Simulation summary

Task: estimate the SevenNet-l3i5 (machine-learned potential) result for an I substitutional on S (next to 2 Sn and 1 Zr) in ZrSn₃S₄Se₄ (space group C2/m) (1/8 substitution).
Answer: substitution energy -0.2 eV

Task: estimate the PBEsol result for Na substituting for Sr in SrAuIn2Ge (space group I4mm) (1 in 5).
Answer: substitution energy 1.5 eV

Task: estimate the r²SCAN+rVV10 result for Cu substituting for Rh in Mg3Rh2PdIn3 (space group P-62m) (1 in 6).
Answer: substitution energy 1.1 eV

Q: What does PET-OMAD-S (machine-learned potential) give for a Li substitutional on Mg (next to 2 Ir, 5 La, 4 Mg and 1 Rh) in Mg₄La₂IrRh (space group Amm2) (1/12 substitution)?
A: The substitution energy is 0.4 eV.

Task: estimate the PBEsol result for an Ir substitutional on Rh in CeRh₂Si₂ (space group I4/mmm) (1/10 substitution).
Answer: substitution energy 0.0 eV

Task: estimate the HSE06 result for Ag substituting for Au in CuPd6AuSn4 (space group P-3m1) (1 in 4).
Answer: substitution energy -0.1 eV

Task: estimate the OFR2 result for a Fe substitutional on Ni (site 2 of 2) in α-nickel molybdate (1/4 substitution) (remark: doubtful: it includes the strain energy of another functional's geometry).
Answer: substitution energy -0.4 eV

Task: estimate the LDA result for a P substitutional on S (site 2 of 2) in Sc₆Se₂S₃ (space group C2/m) (1/9 substitution) (remark: doubtful: it includes the strain energy of another functional's geometry).
Answer: substitution energy 0.8 eV

Task: estimate the r2SCAN result for a Mo substitutional on Ta in TaRuPt₂ (space group P4/mmm) (1/8 substitution).
Answer: substitution energy 2.0 eV

Q: What does r²SCAN+SOC give for an Au substitutional on Cu (6-fold site) in Ni₃Cu₃S₈ (space group R3̄m) (1/6 substitution)?
A: The substitution energy is 0.7 eV.

Q: What does r²SCAN+SOC give for W substituting for V in Hf2Nb2VC5 (space group R3m) (1 in 4) (remark: doubtful: it includes the strain energy of another functional's geometry)?
A: The substitution energy is 0.8 eV.

Q: What does SevenNet-0+D3(BJ) (machine-learned potential) give for an As substitutional on N (next to 4 Hf) in LaCuHf₂N₄ (space group Cmcm) (1/16 substitution)?
A: The substitution energy is 3.1 eV.

Q: What does HSE06 give for a Sc substitutional on Ir in NbIr (space group P4/mmm) (1/16 substitution)?
A: The substitution energy is 1.2 eV.

Q: What does r2SCAN give for a Ru substitutional on Rh in InRhF₆ (space group R3̄) (1/4 substitution)?
A: The substitution energy is -0.1 eV.

Task: estimate the SevenNet-l3i5 (machine-learned potential) result for V substituting for Si in Si2CN4 (space group Pc) (1 in 8).
Answer: substitution energy 1.6 eV

Q: What does PET-OMat-S (machine-learned potential) give for a Pt substitutional on Ni in FeCoNi (space group Imm2) (1/9 substitution)?
A: The substitution energy is -0.3 eV.

Q: What does PBEsol give for Nb substituting for Pt (site 3 of 3) in Pt3Al (space group P4/mbm) (1 in 24)?
A: The substitution energy is -0.7 eV.

Q: What does MACE-MPA-0 (machine-learned potential) give for a Hg substitutional on Ag (6-fold site) in Ag₂S (silver sulphide) (space group Cmcm) (1/16 substitution)?
A: The substitution energy is 0.5 eV.

Q: What does PBEsol give for a Zn substitutional on Sn in Mg₉GaSn₂ (space group P4/mmm) (1/8 substitution)?
A: The substitution energy is 0.7 eV.

Q: What does HSE06 give for a Se substitutional on C (next to 3 Nb and 3 Ti) in TiNb₃C₂N₂ (space group R3m) (1/8 substitution) (remark: doubtful)?
A: The substitution energy is 2.8 eV.

Q: What does PBEsol give for a Bi substitutional on In in MnCo₂InN (space group P2/m) (1/6 substitution) (remark: not the ground state)?
A: The substitution energy is 1.4 eV.

Q: What does vdW-DF3-opt2 give for a Pb substitutional on Ga (next to 3 Cu and 3 Ni) in Zr₂Ni₃CuGa₂ (space group P3m1) (1/8 substitution) (remark: doubtful: it includes the strain energy of another functional's geometry)?
A: The substitution energy is 1.4 eV.

Task: estimate the MACE-MPA-0 (machine-learned potential) result for an Y substitutional on Gd in Mg₃Gd (space group Fm3̄m) (1/8 substitution) (remark: not the ground state).
Answer: substitution energy 0.0 eV

Task: estimate the r²SCAN+rVV10 result for a Ni substitutional on Nb in 1T-niobium diselenide (space group P3̄m1) (1/9 substitution).
Answer: substitution energy 2.4 eV